r2SCAN run on tetragonal AgMgSr (100) surface [P4/nmm], 6.8 Å film finished: computed E_gap = 0.00 eV